With LDA, we obtain for Sc2GaAl3N6 (Cm, no. 8) an electron effective mass of 0.30 m0.
Calculations on MoCr2Si6 (C222) (+1% biaxial strain in the (001) plane) with GGA-PBE (remark: doubtful: the gap is so narrow that the bands may be inverted) yield an electron effective mass of 0.84 m0.
Calculations on WMoO4 (P-6m2) with PBE+D3(BJ) yield an electron effective mass of 0.66 m0.
Calculations on K2Sn2Se5 (C2/c) (+2% biaxial strain in the (010) plane) with mBJ (remark: doubtful: the result may have an error that comes from the set-up or the analysis) yield an electron effective mass of 0.44 m0.
Calculations on Mg2CdZn2Te5 (Imm2, no. 44) with r²SCAN+D3(BJ)-ATM yield an electron effective mass of 0.15 m0.
With LDA, we obtain for K2S2O4ClF (Pm) (-2% uniaxial strain along [100]) (remark: doubtful: it relaxed to a cell whose proportions differ from the given one's by over 8%) an electron effective mass of 0.29 m0.
With GGA-PBE, we obtain for ZrSi2O6 (C2, no. 5) (under uniaxial strain of +2% in the [100] direction) an electron effective mass of 0.71 m0.
With r²SCAN, we obtain for MgSiO3 (Cm, no. 8) (2.5 GPa) an electron effective mass of 0.41 m0.
With GGA-PBE, we obtain for Sn3Zr2TiO9 (Amm2) (remark: doubtful) an electron effective mass of 2.31 m0.
Calculations on Pb3ZrTi2O9 (Pm, no. 6) (+0.8% biaxial strain parallel to (010)) with GGA-PBE (remark: doubtful) yield an electron effective mass of 1.22 m0.
Calculations on Sc3In2N5 (C2/m, no. 12) (under uniaxial strain of -0.5% in the [001] direction) with GGA-PBE (remark: doubtful: the differences between the cells may be largely numerical noise or rounding) yield an electron effective mass of 0.53 m0.
With mBJ, we obtain for LiGaO2 (Pna21, no. 33) (-1% biaxial strain parallel to (010)) an electron effective mass of 0.52 m0.
With rSCAN, we obtain for CuAu-ordered GaAlAs2 (-0.5% biaxial strain parallel to (001)) an electron effective mass of 0.16 m0.
With GGA-PBE, we obtain for vacancy-ordered double perovskite Cs2PbCl6 an electron effective mass of 0.63 m0.
Calculations on Zn5S3SeTe (R3m) with GGA-PBEsol (remark: doubtful: the gap is so narrow that the bands may be inverted) yield an electron effective mass of 0.11 m0.
Calculations on TiSiO4 (Cmmm) with r²SCAN yield an electron effective mass of 0.91 m0.
With GGA-PBEsol, we obtain for ScGaAl2N4 (P-42m) an electron effective mass of 0.31 m0.
Calculations on WS2 (P63/mmc, no. 194) (under uniaxial strain of +1.5% in the [1-100] direction) with GGA-PBE (remark: doubtful) yield an electron effective mass of 0.54 m0.
Calculations on CdZnTe2 (P3m1, no. 156) (+1% biaxial strain parallel to (0001)) with r²SCAN yield an electron effective mass of 0.11 m0.
Calculations on YSc2GaN4 (Cm, no. 8) with GGA-PBE (remark: doubtful) yield an electron effective mass of 0.34 m0.
With GGA-PBE, we obtain for TaNbO5 (Cm) an electron effective mass of 0.77 m0.
Calculations on HfSnGe2O8 (Cmmm) with GGA-PBE yield an electron effective mass of 0.25 m0.
With GGA-PBEsol, we obtain for TiGeSiO6 (P2) (-2% biaxial strain in the (001) plane) an electron effective mass of 2.81 m0.
With WC, we obtain for Cd6STe5 (Cm, no. 8) an electron effective mass of 0.05 m0.